Calculations on the band of the scissor of NH2 bonded to Al and N (one mode per cell) at the reacting site after the step N2H4(g) → N2H3* + H* (at two bonded surface atoms (bare Al and bare N)) on clean AlN(10-10) (in-plane cell area of 1.2 nm²) with r2SCAN+rVV10 (remark: not checked against measurements; the product may have lower forms) yield an IR band intensity per simulation cell (electric field along the surface normal) of 12 km/mol.
With HSE06, we obtain for PtLi₂H₂ [#71] (r2SCAN-relaxed structure, a < b < c) an average carrier speed at the Fermi level of 12.1 ×10⁵ m/s.
Calculations on EtSH adsorbed on bare β-Si3N4(0001) (coverage 0.67 per nm², reacted: split into C2H5S (on N and Si) and H (on Si), 1 S-H bond opened) with RPBE-D3//r2SCAN+rVV10 (remark: not checked against measurements; the surface is metastable, as it has a lower form; other products may be lower) yield an energy of reactive adsorption from the gas phase, negative for exothermic adsorption of -2.96 eV.
Calculations on the etch step (*Si)2SiCl2 + Cl(g) → (*Si)SiCl3 + *Si• (Cl• breaking the Si-Si back bond; once the site has reacted with 1 Cl2) on Si(111), with one Cl on each top Si atom (1.15 nm² cell) with rev-vdW-DF2//r2SCAN+rVV10 (remark: not checked against measurements; an adsorbed atom starts beneath the surface; includes the strain of a crowded layer; without the halogen atom's spin-orbit coupling) yield a reactant adsorption energy before reaction (negative means binding) of -0.44 eV.